Calculated properties

compound & space group & theory & result \\
\hline
InNi$_3$F$_7$ & Imma, No. 74 & DFT-r2SCAN & largest atomic spin magnetic moment 1.760 Bohr magnetons \\
V4N & Pm-3m & PET-MAD-S 1.6 (machine-learned potential) & average volume per atom 12 A^3/atom \\